Computed values

- Mn2RhSe4 in Cm: DFT-r2SCAN field gradient Vzz (Rh) 2.22 ×10²¹ V/m², field gradient's asymmetry (Rh) 0.49
- Ca2Rh2Ge in C2/c: DFT-r2SCAN field gradient Vzz (Ca) 3.78 ×10²¹ V/m², field gradient's asymmetry (Ca) 0.89, quadrupole coupling size (Ca) 3.72 MHz, highest NQR line (Ca) 0.730 MHz, field gradient Vzz (Rh) -10.1 ×10²¹ V/m², field gradient's asymmetry (Rh) 0.24
- YSc2Zn2 in P4/mbm: DFT-r2SCAN field gradient Vzz (Y) 9.73 ×10²¹ V/m², field gradient's asymmetry (Y) 0.00, field gradient Vzz (Sc) -2.12 ×10²¹ V/m², field gradient's asymmetry (Sc) 0.32, quadrupole coupling size (Sc) 11.3 MHz, highest NQR line (Sc) 2.39 MHz
- CaIrSn3 in I4mm: DFT-r2SCAN field gradient Vzz (Ca) 0.60 ×10²¹ V/m², field gradient's asymmetry (Ca) 0.00, quadrupole coupling size (Ca) 0.592 MHz, highest NQR line (Ca) 0.127 MHz